Simulation summary

pristine W(110) slab, band of the symmetric Si-C stretch of CH3 bonded to Si and W (one mode per cell) at the reacting site after the step SiMe3(NMe2) → SiMe3* + NMe2*, cell area 1.1 nm²; PBEsol (remark: not checked against measurements; the product may have lower forms); out-of-plane IR intensity per cell 2.6 km/mol
SnO2 (P42/mnm) with I on 1.04% of the O sites (5.7×10²⁰ cm⁻³), periodic array of neutral dopants, at the undoped r2SCAN lattice, site symmetry m, no spin-orbit coupling; LAK on r2SCAN geometries (remark: the same calculation in HSE06 missed its lab check; another form is close in energy, and other methods may prefer it); calculated ΔEg on doping (host-like band edges) 0.059 eV
H-terminated Si(001)-(2×1), reaction GeH3(g) + H* → GeH4(g) (abstraction by a radical) at a surface Ge atom next to Ge, 2.36 nm² supercell; RPBE//r2SCAN+rVV10 (remark: not checked against measurements); overall reaction energy ΔE (isolated reactants → isolated products) -0.59 eV; ΔE (separated reactants → adsorbed products, before desorption) -0.42 eV; gaseous product desorption energy -0.17 eV
rhombohedral barium metatitanate, Ru incorporated on the Ba sublattice (RuBa); r2SCAN with HSE06 band edges (remark: a further charge may be stable; the carriers may be the host's own; a charge may not be stable); minimum stable charge state -2 e
[Cu(C₆H₁₅NO₃)(H₂O)]²⁺ in aqueous solution, trigonal bipyramidal, doublet, ligand bound by 3 alcohol OH and 1 amine N, protonated at coordinated alcohol O ×3; ligand, in any protonation state: triethanolamine; B3LYP-D4/C-PCM with no outer waters (remark: a structure keeps a stray imaginary mode); distance from the Cu center to the coordinated amine nitrogen 2.023 Å; shortest bond length from Cu to the ligand's alcohol OH 2.081 Å; longest bond length from Cu to the ligand's alcohol OH 2.115 Å; Cu–OH2 bond length 1.991 Å
HfN [Fm-3m], Be migration by the vacancy mechanism, on Hf's site, paired with a vacancy of Hf, rich limits set by the pure elements or spontaneous vacancies, ignoring other compounds; optB86b-vdW on r2SCAN geometries (remark: the same calculation in r2SCAN missed its lab check; diffusion in real samples may be far faster); Q with thermal equilibrium vacancies (Hf-rich limit) 4.84 eV; Q with thermal equilibrium vacancies (N-rich limit) 3.18 eV
rhombohedral lanthanum aluminium oxide, pair made of N incorporated on the O sublattice and a missing Al atom (NO–VAl), ground-state structure at each charge state q; DD-r2SCAN (remark: rough, as the host's stress is far from linear; the supercell may bias an open shell's anisotropy; not checked against measurements); gradient of formation energy against tensile biaxial strain, (001) plane, charge +1, p-type limit (EF at VBM) -116 meV/%; minimum ∂E_form/∂ε over orientations, uniaxial tension along [100] with lateral relaxation, charge state +1, Fermi level at Ev -87 meV/%; upper limit over orientations of the formation energy vs. tensile strain slope, uniaxial stress along [100], charge +1, Fermi energy at the valence band edge 9 meV/%
amorphous In-Ga-Zn oxide (In:Ga:Zn = 2:3:1), H on metal at an O vacancy holding one H (charge -1; with two electrons trapped on metals); LAK on r2SCAN geometries (remark: such values missed their lab check, which had only other elements; a learned potential made the glass; some sites may ionize in a larger cell; some sites aren't minima in HSE06; some sites include a lasting rearrangement of the glass; most sites are probably less stable than at charge +1); ²H nuclear quadrupole coupling constant C_Q (mean absolute value, 30 sites) 0.069 MHz; lower end of the range of ²H C_Q magnitudes at 30 sites 0.035 MHz; largest absolute ²H quadrupole coupling constant C_Q among 30 sites 0.114 MHz; 1σ spread in the magnitude of C_Q(²H) across 30 sites 0.021 MHz; site-averaged ²H quadrupolar coupling magnitude abs(C_Q) over 7 sites bonded to 1 Ga 0.081 MHz; site-averaged ²H quadrupolar coupling magnitude abs(C_Q) over 3 sites bonded to 2 Ga 0.094 MHz
ZnF₂(101) surface, reaction Zn(CH3)* + F* → Zn vacancy + ZnF(CH3)(g) at a top Zn atom (originally bonded to 5 F), 1.32 nm² surface cell; r2SCAN+rVV10 (remark: not checked against measurements); desorption energy of the etching product 2.26 eV
m-zirconium(IV) oxide, pair made of Ti incorporated on the Zr sublattice and a missing O atom (TiZr–VO), charge +1, spin 1/2, on the O site with 3 Zr at a mean 2.09 Å, about C1 symmetry, nucleus: O with 1 Ti at 2.02 Å and 3 Zr at 2.15 to 2.27 Å, 2.02 Å from the atom with the most spin; HSE06; a_iso(¹⁷O) -0.22 MHz; ¹⁷O anisotropic hfi parameter (A∥ − a)/2 -3.05 MHz; eQV_zz/h at the ¹⁷O nucleus -0.75 MHz; EFG asymmetry parameter η 0.66; atomic spin population (Voronoi partitioning) 0.017 electrons; Np↑ − Np↓ in the atom's PAW sphere 0.004 electrons
a-InGaZnO (In:Ga:Zn = 2:1:3), O atom (bonded to 1 In and 3 Zn; 2.62 Å from the defect) at an O vacancy holding two H (charge +2; as one H on metal and a hydroxyl; the missing O was bonded to 3 In and 1 Zn; nearest metals In at 2.1 Å, In at 2.1 Å, Zn at 2.5 Å, In at 2.6 Å and Zn at 3.2 Å); HSE06 on r2SCAN geometries (remark: such values missed their lab check; a learned potential made the glass); C_Q (e²qQ/h) of ¹⁷O 2.65 MHz
beta-Ga2O3 [C2/m], Cl on O's site, charge +1, at a 3-fold site of O, Cs symmetry; PBEsol at r2SCAN's lattice; minimum Cl-Ga bond distance at the defect site 2.287 Å
elementary step *Rh(hfac)(CO)₂ → *Rh(CO)₂ + *hfac over Rh(100), hfac: hexafluoroacetylacetonate; RPBE//rev-vdW-DF2 (remark: the saddle has no imaginary mode on a rigid slab; the barrier may be too low, as DFT didn't follow the whole path); forward activation barrier from the adsorbed reactant 0.87 eV; saddle-point energy with respect to the gaseous reactant -0.50 eV
Ni/Hf(0001) (single adatom, B step, triangular microfacet); r2SCAN+rVV10 (remark: the slab's magnetism may be an artefact); total-energy difference, adatom at the base of the step minus adatom on the terrace -0.622 eV
otherwise H-covered Ge(001)-2×1, reaction SiH2CH3* + H* → SiH2* + CH4(g) (elimination from an adsorbed fragment; the group's CH3 leaves with the other site's H) at neighbouring atoms of two dimers in one row (Ge-SiH2CH3 and Ge-H), 2.56 nm² cell; RPBE//r2SCAN+rVV10 (remark: not checked against measurements; a state with two lone dangling bonds may have a lower, spin-polarized form; its electronic state is in doubt; other bonds change too; the path's product lies well above the lowest); ΔE_rxn (separated products) 0.97 eV; product desorption energy 0.03 eV
quartz (silicon(IV) oxide) [#154], pair made of B incorporated on the Si sublattice and Mg incorporated on the Si sublattice (BSi–MgSi), ground-state structure at each charge state q; DD-r2SCAN (remark: not checked against measurements); relaxation volume for q = -1, EF at the VBM 17.7 Å³; charge-state -1 relaxation volume, Fermi level pinned to the conduction band edge -3.0 Å³; gradient of formation energy against tensile biaxial strain, (001) plane, charge -1, p-type limit (EF at VBM) -72 meV/%; minimum ∂E_form/∂ε over orientations, uniaxial tension along [100] with lateral relaxation, charge state -1, Fermi level at Ev -79 meV/%; upper limit over orientations of the formation energy vs. tensile strain slope, uniaxial stress along [100], charge -1, Fermi energy at the valence band edge 6 meV/%
N vacancy near the pseudomorphic Al₀.₅Ga₀.₅N/GaN(0001) interface, in GaN, 0.9 Å from interface 2 (GaN (0001̄), N face, against Al₀.₅Ga₀.₅N), 1 Al + 3 Ga neighbours; HSE06 (remark: one site in one model; this method missed its lab check; includes rebonding); configuration coordinate displacement ΔQ for the +3/+1 transition 7.4 amu^½ Å
As-doped InP (F-43m, 6.25% of P sites substituted, 1.2×10²¹ cm⁻³), periodic doping, neutral charge state, lattice vectors held at pristine r2SCAN+rVV10 values, SOC off; HSE06 on r2SCAN geometries (remark: not checked against measurements); CB group velocity divided by that of the pristine host, corrected for supercell folding and taken at the level one electron per impurity atom would reach 1.01; spectral weight of the unfolded conduction band at the hypothetical EF for n = N_dopant 100 %; projection of the conduction band onto As atoms at the Fermi energy for one electron per dopant atom 2.3 %; percentage contribution of the replaced atom to the undoped conduction band, at the level it would fill to if each dopant gave one electron 2.7 %
an extra Co atom in amorphous Al3O3N, charge 0, mean over cells' lowest sites; r²SCAN (remark: not checked against measurements; a learned potential made the glass); solution energy with respect to elemental bulk Co 2.69 eV; solution energy relative to a free cobalt atom -1.94 eV
amorphous InGaZnO4 (cooled at 3 K/ps), O atom (neighbours Ga at 1.90 Å (which has 4 O), Zn at 1.96 Å (4 O), Ga at 1.97 Å (4 O), Zn at 2.12 Å (5 O); 3.67 Å from the defect) at interstitial H (charge -1; as H on metal; nearest metals Zn at 1.6 Å, Ga at 1.7 Å, Zn at 3.0 Å, Ga at 3.2 Å and In at 3.3 Å); HSE06 ΔSCF on r2SCAN geometries (remark: not checked against measurements; a learned potential made the glass; usually not the lowest form at this charge; without the cell's charged background, about 0.2 eV higher per unit of positive charge); O 1s core-level binding energy shift relative to the O average in the defect-free film 0.18 eV
reactant complex of the gas-phase reaction HfCp2Cl2 + Si(NH2)4 → Hf(NH2)Cp2Cl + SiCl(NH2)3, singlet; second reactant: a molecular model of an amino group; surface modeled: silicon nitride; ωB97X-D3(BJ); interatomic distance R(Hf-Cl) for the bond cleaved during the reaction 2.58 Å; Mayer bond index of the Hf-Cl bond that the reaction cleaves 0.84; interatomic distance R(Si-N) for the bond cleaved during the reaction 1.80 Å; Mayer bond index of the Si-N bond that the reaction cleaves 0.92; Hf–N distance (bond formed in the reaction) 2.38 Å; Mayer bond order of the Hf–N bond formed in the reaction 0.51
hexagonal dipalladium silicide (Pd₂Si) [#189], Mn diffusing interstitially; optB86b-vdW on r2SCAN geometries (remark: not checked against measurements); barrier to migration parallel to the (001) plane 2.98 eV; Em (3D), upper bound 3.18 eV; formation energy of the highest transition state for Mn migration, referenced to bulk Mn 3.85 eV
Mo((CH3)3CN)2Cl2 adsorbed on Mo(110) precovered with 5.7 CH3 per nm², surface cell area 1.75 nm²; optB88-vdW//rev-vdW-DF2 (remark: the same calculation in rev-vdW-DF2 missed its lab check on clean surfaces; a ligand has nearly left the adsorbed molecule); E_ads (negative if bound) -2.80 eV
monoclinic hafnium(IV) oxide, pair made of Ba incorporated on the Hf sublattice and Ba incorporated on the Hf sublattice (BaHf–BaHf), charge -1, spin 1/2, about C1 symmetry, nucleus: Ba with 9 O at 2.35 to 3.32 Å, part of the defect, 2.57 Å from the atom with the most spin; DD-PBE0 on HSE06 geometries (remark: this charge is never the stable one; the isotropic part lacks core polarization); isotropic ¹³⁷Ba hyperfine coupling a -9.20 MHz; anisotropic ¹³⁷Ba hyperfine parameter b (A∥ = a + 2b) 0.19 MHz
a-GaZnO (Ga:Zn = 5:1), O atom (bonded to 3 Ga; 3.58 Å from the defect) at an O vacancy (charge +2; the missing O was bonded to 3 Ga; nearest metals Ga at 2.0 Å, Ga at 2.2 Å, Ga at 2.2 Å, Ga at 3.1 Å and Ga at 3.6 Å); r²SCAN (remark: not checked against measurements; a learned potential made the glass; without the cell's charged background, about 0.2 eV higher per unit of positive charge; with the core hole its sign may differ); O 1s XPS binding energy shift (initial-state approximation) referenced to the mean of all O sites in the defect-free film -0.20 eV; initial-state O 1s core-level binding energy shift relative to the same atom in the defect-free structure 0.07 eV
amorphous In-Ga oxide (In:Ga = 2:1), O atom (bonded to 3 In and 1 Ga at 1.97 to 2.27 Å), defect-free, quenched sample 4; r2SCAN with semicore states (remark: such values missed their lab check; a learned potential made the glass); C_Q (e²qQ/h) of ¹⁷O 2.72 MHz
gaseous FeF2, name: iron difluoride; binary-encounter-Bethe (BEB) theory on G0W0 levels//ωB97X-D3(BJ) (remark: not checked against measurements); electron-impact TICS at 100 eV 5.98 Å²; electron-impact TICS at 200 eV 5.63 Å²; electron-impact TICS at 500 eV 3.88 Å²; electron-impact TICS at 1000 eV 2.52 Å²
near-interface In_Hf in an a-HfO₂/a-InGa₃Zn₂O₈ stack, a-HfO₂ side, 1.4 Å from interface 2, site with 6 O nearest neighbors; TASK (remark: one site in one model; a metastable level in HSE06; the glass itself may hold the carrier; the same calculation in HSE06 missed its lab check); (0/-1) charge transition level above the VBM of amorphous InGa₃Zn₂O₈ 0.05 eV
bare In₀.₅Ga₀.₅As(110) surface, O atom (bonded to Ru, and to 2 In of the surface) of intact adsorbed RuO4, surface concentration Γ = 0.69 nm⁻²; PBEsol ΔSCF on r2SCAN+rVV10 geometries (remark: not checked against measurements; the alloy is an ordered stand-in; a bond of the surface opens; less sure, as electrons probably drifted into a level that the hole pulls down); O 1s BE shift (reference: O attached to Ru in RuO₄ vapor) -4.53 eV
a-InZnO (In:Zn = 2:1), 10 O atoms (those within 4 Å of the defect) at an O vacancy (charge +2; the missing O was bonded to 3 In; nearest metals In at 2.3 Å, In at 2.3 Å, In at 2.4 Å, Zn at 3.1 Å and In at 3.6 Å); r²SCAN (remark: not checked against measurements; a learned potential made the glass; without the cell's charged background, about 0.2 eV higher per unit of positive charge); mean initial-state O 1s core-level shift (CLS) in binding energy vs. the same atoms without the defect 0.31 eV
layered hexagonal (held flat) AlN with Ga on 4.17% of the cation sites and Y on 4.17% of the cation sites, stress-free, one quasi-random Al44Ga2Y2N48 cell; r2SCAN+rVV10 (remark: not checked against measurements); unit-cell parameter a 3.322 Å; c 4.205 Å
Si₂Cl₆ on the Ni-terminated (100) surface of δ-Ni₂Si (axes b < a < c) bearing 3.8 CO species per nm², surface cell area 1.05 nm²; RPBE//rev-vdW-DF2 (remark: the same calculation in rev-vdW-DF2 missed its lab check on clean surfaces; it binds differently on the clean surface); E_ads − E_ads(clean surface), positive if weaker 0.15 eV